DFT results

| Crystal | Space group | Method | Result |
|---|---|---|---|
| erbium iron germanide ErFe6Ge6 | P6/mmm | r2SCAN meta-GGA | EFG Vzz (Fe) -2.95 ×10²¹ V/m²; η of the EFG at Fe 0.94 |
| barium tin vanadium oxide BaSnV2O8 | C2/m | r2SCAN meta-GGA | EFG Vzz (Ba) -16.0 ×10²¹ V/m²; η of the EFG at Ba 0.16; magnitude of e²qQ/h at the Ba site 91.0 MHz; highest Ba NQR frequency 45.7 MHz; EFG Vzz (Sn) -2.04 ×10²¹ V/m²; η of the EFG at Sn 0.94 |
| intermetallic Sc3MnPd12 | P4/mmm | r2SCAN meta-GGA | EFG Vzz (Mn) -0.12 ×10²¹ V/m²; η of the EFG at Mn 0.00; magnitude of e²qQ/h at the Mn site 0.926 MHz; highest Mn NQR frequency 0.278 MHz |
| rubidium lithium lead chloride Rb3Li2PbCl9 | P-3m1 | r2SCAN+rVV10 | EFG Vzz (Li) 0.136 ×10²¹ V/m²; η of the EFG at Li 0.00; magnitude of e²qQ/h at the Li site 0.131 MHz; highest Li NQR frequency 0.066 MHz; EFG Vzz (Pb) 0.21 ×10²¹ V/m²; η of the EFG at Pb 0.00 |
| strontium scandium hafnium oxide Sr3ScHf2O9 | P-3m1 | r2SCAN meta-GGA | EFG Vzz (Sc) 0.01 ×10²¹ V/m²; EFG Vzz (Hf) -0.42 ×10²¹ V/m²; η of the EFG at Hf 0.00; magnitude of e²qQ/h at the Hf site 34.1 MHz; highest Hf NQR frequency 7.31 MHz |
| calcium silver fluoride CaAg2F8 | P4/mcc | r2SCAN meta-GGA | EFG Vzz (F) 21.0 ×10²¹ V/m²; η of the EFG at F 0.08 |
| K2AgCdCl5 | Cmc21 | r2SCAN+rVV10 | EFG Vzz (Ag) 10.6 ×10²¹ V/m²; η of the EFG at Ag 0.71; EFG Vzz (Cd) 4.06 ×10²¹ V/m²; η of the EFG at Cd 0.94 |
| intermetallic Ag3Au3Al2 | P-62m | r2SCAN meta-GGA | EFG Vzz (Ag) -3.76 ×10²¹ V/m²; η of the EFG at Ag 0.63; EFG Vzz (Al) -0.14 ×10²¹ V/m²; η of the EFG at Al 0.00; magnitude of e²qQ/h at the Al site 0.492 MHz; highest Al NQR frequency 0.148 MHz |
| Mg2Fe3Sn | R-3m | r2SCAN meta-GGA | EFG Vzz (Sn) -17.4 ×10²¹ V/m²; η of the EFG at Sn 0.00 |
| lanthanum silver antimonide La4Ag3Sb8 | I-42m | r2SCAN+rVV10 | EFG Vzz (La) 3.79 ×10²¹ V/m²; η of the EFG at La 0.42; magnitude of e²qQ/h at the La site 18.9 MHz; highest La NQR frequency 3.97 MHz |
| Ru5Y2GeSi2 | P4/mbm | r2SCAN meta-GGA | EFG Vzz (Si) -0.60 ×10²¹ V/m²; η of the EFG at Si 0.28 |
| HfTiNbAu | P4mm | r2SCAN meta-GGA | EFG Vzz (Hf) 8.31 ×10²¹ V/m²; η of the EFG at Hf 0.00; magnitude of e²qQ/h at the Hf site 677 MHz; highest Hf NQR frequency 145 MHz; EFG Vzz (Ti) 1.89 ×10²¹ V/m²; η of the EFG at Ti 0.00 |
| intermetallic Ba2In3Sn4 | Cmce | r2SCAN meta-GGA | EFG Vzz (Ba) -1.36 ×10²¹ V/m²; η of the EFG at Ba 0.89; magnitude of e²qQ/h at the Ba site 7.76 MHz; highest Ba NQR frequency 4.36 MHz |
| barium yttrium sulfide BaYS2 | R-3m | r2SCAN+rVV10 | EFG Vzz (Ba) -8.73 ×10²¹ V/m²; η of the EFG at Ba 0.00; magnitude of e²qQ/h at the Ba site 49.8 MHz; highest Ba NQR frequency 24.9 MHz; EFG Vzz (Y) 1.41 ×10²¹ V/m²; η of the EFG at Y 0.00 |
| HgS2O6F2 | P-3 | r2SCAN+rVV10 | EFG Vzz (S) 8.74 ×10²¹ V/m²; η of the EFG at S 0.00; magnitude of e²qQ/h at the S site 14.7 MHz; highest S NQR frequency 7.33 MHz; EFG Vzz (O) 13.3 ×10²¹ V/m²; η of the EFG at O 0.22 |
| C6H6N9Na3O3 | P-62c | r2SCAN+rVV10 | EFG Vzz (Na) -0.58 ×10²¹ V/m²; η of the EFG at Na 0.75; magnitude of e²qQ/h at the Na site 1.47 MHz; highest Na NQR frequency 0.802 MHz; EFG Vzz (O) -13.8 ×10²¹ V/m²; η of the EFG at O 0.83 |
| AgSrLiGeS4 | I-4 | r2SCAN meta-GGA | EFG Vzz (Sr) -1.27 ×10²¹ V/m²; η of the EFG at Sr 0.00; magnitude of e²qQ/h at the Sr site 9.36 MHz; highest Sr NQR frequency 1.56 MHz; EFG Vzz (Ge) 1.06 ×10²¹ V/m²; η of the EFG at Ge 0.00 |
| Cu2NiF6 | C2/m | r2SCAN+U | EFG Vzz (Cu) -24.8 ×10²¹ V/m²; η of the EFG at Cu 0.05; magnitude of e²qQ/h at the Cu site 132 MHz; highest Cu NQR frequency 66.0 MHz; EFG Vzz (Ni) 4.46 ×10²¹ V/m²; η of the EFG at Ni 0.01 |
| ordered inverse spinel Ga2MgO4 | P4122 | r2SCAN meta-GGA | EFG Vzz (Mg) -0.21 ×10²¹ V/m²; η of the EFG at Mg 0.80; magnitude of e²qQ/h at the Mg site 0.989 MHz; highest Mg NQR frequency 0.270 MHz |
| lead lanthanum bromide PbLa2Br8 | C2/m | r2SCAN+rVV10 | EFG Vzz (Pb) 16.8 ×10²¹ V/m²; η of the EFG at Pb 0.05; EFG Vzz (La) -6.19 ×10²¹ V/m²; η of the EFG at La 0.53; magnitude of e²qQ/h at the La site 30.8 MHz; highest La NQR frequency 6.42 MHz |
| LaGeSbO6 | P312 | r2SCAN meta-GGA | EFG Vzz (O) -7.71 ×10²¹ V/m²; η of the EFG at O 0.82; magnitude of e²qQ/h at the O site 4.77 MHz; highest O NQR frequency 1.30 MHz |
| C14H20CoSi2 | P21 | r2SCAN+rVV10 | EFG Vzz (Co) -13.6 ×10²¹ V/m²; η of the EFG at Co 0.66; magnitude of e²qQ/h at the Co site 138 MHz; highest Co NQR frequency 28.2 MHz |
| ZnCsBP2O8 | P-1 | r2SCAN meta-GGA | EFG Vzz (Cs) 4.19 ×10²¹ V/m²; η of the EFG at Cs 0.59; magnitude of e²qQ/h at the Cs site 0.348 MHz; highest Cs NQR frequency 0.072 MHz; EFG Vzz (Zn) -1.76 ×10²¹ V/m²; η of the EFG at Zn 0.27 |
| silver tantalum oxide AgTaO3 | R-3c | r2SCAN meta-GGA | EFG Vzz (O) -1.27 ×10²¹ V/m²; η of the EFG at O 0.86; magnitude of e²qQ/h at the O site 0.789 MHz; highest O NQR frequency 0.214 MHz |